When an In atom (neighbours O at 2.04, 2.10, 2.12, 2.13 and 2.15 Å; nearest metal In at 3.19 Å; 2.6 Å from the defect) at interstitial H (charge +1; as a hydroxyl; nearest metals In at 2.6 Å, In at 2.8 Å, In at 2.9 Å, In at 2.9 Å and In at 3.1 Å) in amorphous In-Zn mixed oxide with a molar In-to-Zn ratio of 5:1 is calculated with r²SCAN (remark: such values missed their lab check, which had only other elements; a learned potential made the glass), the C_Q(¹¹⁵In) is -140 MHz and the EFG tensor asymmetry is 0.88.

When an In atom (bonded to 6 O; 3.50 Å from the defect) at an O vacancy (charge 0; the missing O was bonded to 2 Ga and 1 Zn; nearest metals Ga at 1.5 Å, Ga at 1.7 Å, Zn at 2.1 Å, Ga at 3.2 Å and In at 3.5 Å) in amorphous oxide with a metal composition of In:Ga:Zn = 10:1:1 is calculated with HSE06 on r2SCAN geometries (remark: such values missed their lab check, which had only other elements; a learned potential made the glass; it may ionize in a larger cell), the C_Q(¹¹⁵In) is -243 MHz.